Simulation summary

[r²SCAN] thortveitite-type Sc2Ge2O7 (space group C2/m): mean bond length between the Ge site and its 4 nearest neighbours = 1.751 angstrom